With PBEsol + Boltzmann transport with a constant mean free path, we obtain for ZrRuSi [P-62m] (r2SCAN structure) (remark: the same calculation in r2SCAN missed its lab check; so anisotropic that a polycrystal's value can lie far from the mean) a single-band carrier concentration at 295 K from the absolute value of the mean RH of 2.26 ×10²² cm⁻³ and a μ_Hall/ℓ (T = 295 K, MFP ℓ in nm) of 1.83 cm² V⁻¹ s⁻¹.